Computed values

At the HSE06 fit to orders level, Dy2NiMnO6 (space group P2_1/c) (transition: Curie) shows a mean-field Curie temperature by the fit to orders in HSE06 of 153 K, a Curie-Weiss temperature by the fit to orders in HSE06 of 145 K, a magnon bandwidth by the fit to orders in HSE06 of 68 meV and a spin-wave stiffness by the fit to orders in HSE06 of 71 meV Å². At the HSE06 fit to orders level, LiMnFeO4 (space group Imma) (transition: Curie) shows a mean-field Curie temperature by the fit to orders in HSE06 of 127 K, a Curie-Weiss temperature by the fit to orders in HSE06 of -110 K, a magnon bandwidth by the fit to orders in HSE06 of 35 meV and a spin-wave stiffness by the fit to orders in HSE06 of 30 meV Å².